First-principles data

## RuO$_2$ adsorbed on Ru(0001) with a precoverage of 7.9 CO nm⁻², 1.02 nm² cell
rev-vdW-DF2 results
shortest bond between an Ru atom of the adsorbate and an Ru atom of the surface: 2.37 Å
minimum adsorbate–surface O–Ru distance: 2.00 Å
longest intra-adsorbate Ru-O bond length: 1.85 Å